Calculated properties

- BiSb3S3Te3 (Pm), nanosheet, 2-layer slab: HSE06+D3 computed band-gap energy 0.82 eV
- InGaAlP3 (indium gallium aluminum phosphide) (P21), neutral vacancy on the Ga sublattice (V_Ga), 24-atom supercell, referenced to the pure elements: DFT (PBEsol) energy of formation 4.24 eV